Simulation summary

Crystal; Case; Theory; Remark; Result
bare (110)-oriented molybdenum surface; Si atom (bonded to 3 H and N, and to 3 Mo of the surface) of intact adsorbed SiH3(NiPr2), adsorbate coverage of 0.89 per nm²; PBEsol ΔSCF on r²SCAN+rVV10 geometries; "its lab check passed, but had no case like this; at best metastable, as a reacted form is lower"; core-level Si 2p3/2 binding energy (from the Fermi level, calibrated to one measured line) 100.39 eV
N on O's site in amorphous In-Ga-Zn oxide (In:Ga:Zn = 1:1:4); at an O site originally bonded to Ga at 1.84 Å, Zn at 1.99 Å, In at 2.18 Å, Zn at 2.25 Å; DD-PBE0; "a learned potential made the glass; not checked against measurements, and a related check on crystals missed; one site in one model"; "transition level below conduction band (+1/-1) 1.55 eV; transition level above valence band (+1/-1) 1.69 eV"
gas-phase reaction Al(CH3CH2CH2CH2)(CH3)2 → AlH(CH3)2 + CH3CH2CHCH2; -; transition-state theory on CCSD(T)//PBE0-D3(BJ) with Lindemann falloff; the same calculation in ωB97M-V missed its lab check on main-group rates; log10 of the rate constant in s⁻¹ (300 °C, in 100 Pa of N2) 1.7
bare cubic TaN(100), distorted; "C atom (in C3H5O2; bonded to 2 H and 2 C) of reacted EtCOOH (split into C3H5O2 (on Ta) and H (on Ta)), coverage 0.65 per nm²"; PBEsol ΔSCF on r²SCAN+rVV10 geometries; "not checked against measurements; the thin slab distorts; the surface is metastable, as it has a lower form; the slab is probably too thin, so it may be 0.4 eV off; other products may be lower; the hole is probably overscreened in this small cell"; core-level C 1s binding-energy shift (relative to C bonded to 2 H and 2 C in gaseous EtCOOH, after adding the adsorbate-free surface's work function) -1.71 eV